First-principles data

Compound & Symmetry & Case & Functional & Remark & Result \\
\hline
gas-phase reaction [ZnCl(NH2)]2 → 2 ZnCl(NH2) & - & - & r2SCAN-D4//PBE0-D3(BJ) & not checked against measurements & dissociation enthalpy at 298 K 163.4 kJ mol⁻¹ \\
gas-phase dissociative electron attachment e⁻ + ZnMe2(NH3) → ZnMe(NH3)⁻ (as loosely held pieces) + CH3 & - & - & ωB97M-V//ωB97X-D3(BJ) & not checked against measurements & thermochemical onset at 0 K 2.43 eV \\
gaseous Ag(guan) & - & guan: N,N'-diisopropyl-2-dimethylamidoguanidinato & ωB97M-V//PBE0-D3(BJ) & - & ground-state spin multiplicity, M = 2S + 1 1 \\
amorphous In-Ga-Zn oxide (In:Ga:Zn = 3:2:1) & - & O atom (bonded to 4 In; 3.50 Å from the defect) at interstitial H (charge -1; as H on metal; nearest metals Ga at 1.8 Å, In at 2.0 Å, Zn at 2.4 Å, In at 2.5 Å and Ga at 2.8 Å) & r²SCAN & such values missed their lab check; a learned potential made the glass; usually not the lowest form at this charge; includes a lasting rearrangement of the glass & C_Q(¹⁷O) 2.90 MHz; asymmetry parameter η of the electric field gradient tensor 0.83 \\
atomic Cl adsorbed on GaN(0001), with three F for every four top Ga atoms & - & coverage of 0.95 nm⁻² & r2SCAN+rVV10 & a self-trapped state could be lower; the gap nearly closes, so it's sensitive to the cell and method; the slab has an unscreened polarization field; a bond of the surface opens & shortest Cl(adsorbate)-Ga(surface) bond length 2.45 Å \\
TiB2 & P6/mmm & Si migration by the vacancy mechanism, on Ti's site, paired with a vacancy of Ti, rich limits set by the pure elements or spontaneous vacancies, ignoring other compounds & PBEsol on r2SCAN geometries & the same calculation in r2SCAN missed its lab check; may not be converged with the cell's size; an upper bound; diffusion in real samples may be far faster & diffusion activation energy at the equilibrium vacancy concentration under Ti-rich conditions 10.03 eV; diffusion activation energy at the equilibrium vacancy concentration under B-rich conditions 6.64 eV \\
Mg–Ga pair (neutral atoms, isolated) & - & lowest-energy state found, ratio of the interatomic potential to the unscreened nuclear repulsion & scalar-relativistic r2SCAN & not checked against measurements & Coulomb screening factor for atoms 0.2 Å apart 0.266; Coulomb screening factor for atoms 0.25 Å apart 0.211; Coulomb screening factor for atoms 0.3 Å apart 0.166; Coulomb screening factor for atoms 0.35 Å apart 0.131; Coulomb screening factor for atoms 0.4 Å apart 0.105; Coulomb screening factor for atoms 0.45 Å apart 0.0844 \\
YNiGa2 & Cmcm & DFT-r2SCAN optimised structure, a0 < c0 < b0 & GGA-PBEsol & - & vF (Fermi-surface average) 5.36 ×10⁵ m/s \\
HCl adsorbed on Ir(111) & - & - & detailed balance with unit sticking on rev-vdW-DF2 & this method missed its lab check on binding energies & desorption rate constant at 200 °C, log10(k/s⁻¹) 11.3; desorption rate constant at 300 °C, log10(k/s⁻¹) 11.7; desorption rate constant at 400 °C, log10(k/s⁻¹) 11.9 \\
wurtzite GaN with B on 8.33% of the cation sites & - & (0001) film at -2% biaxial strain, one quasi-random Ga44B4N48 cell & r2SCAN+rVV10 & - & mean Ga charge state from Bader partitioning, positive for electron loss 1.67 e; mean B charge state from Bader partitioning, positive for electron loss 2.22 e; mean N charge state from Bader partitioning, positive for electron loss -1.72 e \\
bare α-Al2O3(0001) & - & surface Al atom (bonded to H and 3 O; 0.5 Å above the adsorbate-free surface's top heavy atom) beside reacted Si2H6 (split into H5Si2 (on O) and H (on Al)), coverage 0.73 per nm² & HSE06 ΔSCF on r2SCAN+rVV10 geometries & its lab check passed, but had no case like this; its calibration, in a metal, may not carry over; other products may be lower & Al 2p3/2 XPS binding energy referred to the vacuum level of the surface before adsorption and calibrated to a single measured peak 78.40 eV \\
H/Ru(0001) (1 ML, fcc hollow) & - & surface Ru atom (bonded to 2 H and 9 Ru, and to Br of the adsorbate; level with the adsorbate-free surface's top heavy atom; one of 3 alike) beside reacted Br2 (split into 2 × Br (on Ru)), surface coverage 0.99 nm⁻² & r2SCAN ΔSCF on r2SCAN+rVV10 geometries & other products may be lower & BE(Ru 3d5/2) relative to the Fermi edge with single-line experimental calibration 279.85 eV; Ru 3d5/2 core-level shift with respect to the substrate line -0.14 eV; Ru 3d5/2 XPS shift due to initial-state effects, measured from the substrate's own peak -0.10 eV; Ru 3d5/2 core-level shift from the substrate line (final-state part only) -0.04 eV \\
clean W(110) & - & surface W atom (bonded to 10 W, and to F of the adsorbate; level with the adsorbate-free surface's top heavy atom; one of 4 alike) beside the adsorbed product of the step MoF6 → MoF5* + F*, surface coverage 0.88 nm⁻² & r2SCAN on r2SCAN+rVV10 geometries & the product may have lower forms & Bader effective charge of tungsten in the ground state 0.26 e; final-state Bader charge of W, including the core-hole charge -0.27 e; spread of initial-state W 4f7/2 binding-energy shifts over like sites (maximum minus minimum) 0.11 eV \\
a-SiO2 with an OH site density of 4.1 sites/nm² & - & reaction [CH3O3S]* + MoCl5 → Cl* + [CH3O3S]MoCl4 at a full inhibitor layer of methanesulfonic acid (bound by MeSO3H + OH* → CH3SO3* + H2O; 3.4 per nm²), less one molecule per cell,, slab cell with a surface area of 1.45 nm² & rev-vdW-DF2//r2SCAN+rVV10 & not checked against measurements; a higher saddle may lie on the way; from a constrained structure, not a true saddle; one patch of a glass that a learned potential made; the slab has a lower form & saddle-point energy relative to the isolated reactants 0.46 eV; activation barrier relative to the adsorbed state 1.25 eV \\
amorphous-phase InGaZnO4 & - & Zn atom (bonded to 4 O; 3.58 Å from the defect) at an O vacancy (charge +2; the missing O was bonded to 2 In, 1 Ga and 1 Zn; nearest metals Ga at 2.2 Å, Zn at 2.4 Å, In at 2.4 Å, In at 3.0 Å and Zn at 3.4 Å) & LAK on r2SCAN geometries & such values missed their lab check; a learned potential made the glass & nuclear quadrupole coupling constant C_Q of ⁶⁷Zn -19.6 MHz \\
(31-40) 180° domain wall in wurtzite InN & - & IDB* wall with one kink per 3.5 unit cells, moving by kink propagation & r2SCAN+rVV10 & one structure has almost no gap & d_mean(In) inside a domain 2.158 Å; mean bond length of In at the wall 2.154 Å; mean In bond length at the transition state for domain-wall motion 2.151 Å \\
AlN(0001), with NH2 on three in four of the top Al atoms and NH3 on the rest & - & reaction N-H* + Ru(EtCp)(NC4H4) → N-Ru(EtCp)* + pyrrole (Ru(EtCp)(NC4H4) = (ethylcyclopentadienyl)(pyrrolyl)ruthenium), 1.00 nm² cell, gas at 10 Pa & transition-state theory on r2SCAN+rVV10 & not checked against measurements; other bonds change too; the polar slab has an unscreened field & EA (Arrhenius) for volatile product desorption at 250 °C 0.47 eV; log10 of the pre-exponential of the product desorption step in s⁻¹ at 250 °C 15.8; log10(k_des/s⁻¹) of the gaseous product at 250 °C 11.2 \\
silicon & - & Ag substitutional (Ag_{Si}), charge -1, spin 1, about C3v symmetry, nucleus: Si with 4 Si at 2.36 Å, 7.69 Å from the atom with the most spin, mean of 6 alike & r2SCAN on HSE06 geometries & the ground state is unsure; the isotropic part lacks core polarization & isotropic hyperfine constant a(²⁹Si) -5.53 MHz; anisotropic HF interaction constant b for ²⁹Si (defined by A∥ = a + 2b) -1.01 MHz \\
gas-phase reaction MgCl(NHtBu) → MgCl + NHtBu & - & - & PBE0-D3(BJ) & - & R(Mg-N_LG) in the reactant, LG = leaving group 1.884 Å; total Wiberg-Mayer bond index to the leaving ligand 0.42; relaxed force constant of the breaking bond 277 N/m; total Bader charge of the departing ligand in the reactant complex -0.83 e; bond snapping energy (electronic, unrelaxed fragments) 314 kJ mol⁻¹ \\
vacancy of Te beside a vacancy of Te across the layer in free-standing monolayer 2H-MoTe2 & - & - & HSE & - & stable charge state at midgap Fermi level 0.00 e; maximum stable defect charge q_max 0.00 e; lower end of the range of stable charges -1 e \\
the gas-phase dissociation H2O → OH + H & - & - & B2GP-PLYP-D3(BJ)//ωB97X-D3(BJ) & not checked against measurements & D_0 4.93 eV \\
hexagonal boron nitride & - & H–vacancy defect pair (H_{i}–v_{B}), at the measured lattice, charge 0, spin 1, about C2v symmetry & r2SCAN on HSE06 geometries & - & net spin magnetization summed over all B sites 0.03 electrons; net spin magnetization summed over all H sites 0.08 electrons; net spin magnetization summed over all N sites 1.89 electrons \\
initially clean (10-10) facet of wurtzite-phase ZnO with HCl adsorbed to an areal density of 0.7 × 10¹⁴ cm⁻² & - & A = 1.34 nm² per surface cell & r2SCAN+rVV10 & - & ΔE_vac vs. the unmodified surface (referenced to the potential deep in the slab) 0.11 eV \\
RuH2 adsorbed at the Ru/Si-terminated (110) face of CsCl-type RuSi & - & - & rev-vdW-DF2 & this method missed its lab check & formation energy referenced to solid ruthenium and H2 gas 0.76 eV \\
the gas-phase reaction SiCl4(thf) → SiCl4 + THF & - & thf: tetrahydrofuran & PBE0-D3(BJ) & a ligand is only loosely held & R(Si-O_LG) in the reactant, LG = leaving group 3.323 Å; total Wiberg-Mayer bond index to the leaving ligand 0.00; total Bader charge of the departing ligand in the reactant complex 0.00 e; bond snapping energy (electronic, unrelaxed fragments) 19 kJ mol⁻¹ \\
C54 titanium disilicide & Fddd & Ge–vacancy pair moving on the Si sublattice, path: the lowest for long-range travel along one line & r²SCAN & a rival form or path lies close; not checked against measurements & migration volume (positive if pressure raises the barrier) 1.5 Å^3; ∂Em/∂ε_biax in the (001) plane, tensile strain positive -7 meV/%; change in migration barrier per unit tensile strain, uniaxial stress along [100] -27 meV/% \\
Cd–Cs pair (neutral atoms, isolated) & - & lowest-lying state found, measured from the free-atom dissociation limit & scalar-relativistic ωB97M-V & not checked against measurements & E_int at R = 3.75 Å -0.012 eV \\
reaction 3 MoCl4(g) + SiHCl3(g) + 7 H2(g) → Mo3Si(s) + 15 HCl(g) & - & - & optB88-vdW//rev-vdW-DF2 & this method missed its lab check, putting depositions too far uphill & reaction energy (electronic) 3.70 eV; reaction free energy at 200 °C with each gas at 1 bar 1.34 eV; reaction free energy at 300 °C with each gas at 1 bar 0.84 eV; reaction free energy at 400 °C with each gas at 1 bar 0.34 eV \\
hydroxylated monoclinic HfO2(-111), with 2.3 terminal OH and 2.3 bridging OH per nm² & - & F atom (bonded to Mo; F-Mo 1.83 Å; one of 2 alike) of intact adsorbed MoF6, coverage 0.76 per nm² & PBEsol ΔSCF on r2SCAN+rVV10 geometries & its lab check passed, but had no case like this; partly dissociated, with a bond stretched by over 18% & F 1s XPS binding energy referred to the vacuum level of the surface before adsorption and calibrated to a single measured peak 690.02 eV \\
tetragonal (P42/nmc) HfO2 co-doped with 3.12 at.% Si and 3.12 at.% Ti (cation basis) & - & stress-free, Hf30SiTiO64 SQS supercell, one configuration & GGA-PBEsol & not checked against measurements; the tetragonal cell is distorted, and is tetragonal only on average & min(apc, bpc, cpc) 5.040 Å; intermediate pseudocubic lattice constant 5.041 Å; longest pseudocubic lattice constant 5.177 Å \\
reaction Al(N(CH3)2)2(Cp)* → Al(N(CH3)2)(Cp)* + N(CH3)2* on Al-terminated Al3Ta(110) & - & - & r2SCAN+rVV10//rev-vdW-DF2 & this method puts whole depositions too far uphill & energy of reaction with all species adsorbed separately -0.01 eV \\
Cl-atom loss on electron ionization of gaseous ScCl2(SH) (products: ScCl(SH)⁺ + Cl + 2 e⁻) & - & - & PBE0-D3(BJ)//ωB97X-D3(BJ) & not checked against measurements & thermochemical onset at 0 K 12.00 eV \\